First-principles data

Crystal & Symmetry & System & Method & Remark & Result & experiment \\
\hline
Ga$_2$Hg$_2$SSe$_3$ & P3m1, trigonal & lattice parameters set to In$_2$Ga$_2$SSe$_3$ values & PBE+D3(BJ) & - & calculated bandgap 0.0 eV & - \\
rocksalt niobium(IV) carbide & - & - & DFT (LDA) & - & density of electronic states g(E) within roughly 0.2 eV on either side of the Fermi level 0.356 states/eV per atom; ⟨v$_F$⟩ 8.269 10⁵ m/s; G$_H$ 220.5 GPa; Young's modulus (Voigt–Reuss–Hill average) 542.4 GPa; elastic stiffness c11 748.5 GPa; elastic stiffness c12 127.8 GPa & shear modulus = 200 GPa (cubic, 293 K), Young's modulus = 580 GPa, C11 = 620 GPa (rock salt, single crystal), C12 = 200 GPa (rock salt, single crystal) \\
Tl2AlGaSe2Te2 & - & sheet & HSE06+D3(BJ) & doubtful & ionization potential 5.9 eV & - \\
In$_9$La$_{11}$Ni$_4$ & Cmmm, orthorhombic & - & AM05 & - & calculated bandgap 0.0 eV & - \\